When La₂TeSeS (P2/m, no. 10) is calculated with HSE06+D3(BJ), the electron effective mass m* is 0.46 mₑ.
When Sn₃MgO₄ (Pmm2, no. 25) is calculated with r2SCAN+rVV10, the electron effective mass m* is 0.40 mₑ.
We ran HSE06 hybrid DFT on Zn₃Pb₂S₂Se₃ (R3m, no. 160) and found that its electron effective mass m* is 0.68 mₑ.
When Zr₂Li₃NaSe₆ (C2, no. 5) is calculated with r2SCAN meta-GGA, the electron effective mass m* is 0.59 mₑ.
When Ag2ZnSnS2Se2 (Fmm2) is calculated with HSE12, the electron effective mass m* is 0.15 mₑ.
When CsTlBa2Br6 (R3) is calculated with r2SCAN meta-GGA, the electron effective mass m* is 1.09 mₑ.
When BiInCl₆ (P312, no. 149) is calculated with BEEF-vdW, the electron effective mass m* is 0.97 mₑ.
We ran r2SCAN meta-GGA on B₅N₃P₂ (Imm2, no. 44) and found that its electron effective mass m* is 0.40 mₑ.
We ran DFT-LDA on TiPb₂F₈ (C2/m, no. 12) (remark: doubtful) and found that its electron effective mass m* is 3.48 mₑ.
We ran rev-vdW-DF2 on SrCu2SiS3Se (P1) and found that its electron effective mass m* is 0.43 mₑ.
When Ga₂PbS₂Se₂ (Cccm, no. 66) is calculated with optB88-vdW, the electron effective mass m* is 0.36 mₑ.
When SnNa₂GeCl₆ (R3, no. 146) is calculated with DFT (PBEsol), the electron effective mass m* is 0.83 mₑ.
When Ca₄RbP₂As (P4/mmm, no. 123) is calculated with r2SCAN+SOC, the electron effective mass m* is 0.53 mₑ.
We ran TASK on In₆As₅Sb (P4̄m2, no. 115) and found that its electron effective mass m* is 0.03 mₑ.
We ran DFT (PBEsol) on Li₂NaKSe₂ (P4mm, no. 99) and found that its electron effective mass m* is 0.26 mₑ.
When TiHgCu₂SSe₃ (Cm, no. 8) is calculated with HSE06 hybrid DFT (remark: doubtful), the electron effective mass m* is 0.64 mₑ.